First-principles data

1. Zr₄Ti₇VMo₄ [#139], dopant pair: middle: MACE-MPA-0 (machine-learned potential) (remark: doubtful) pair interaction energy (negative = attractive) 0.016 eV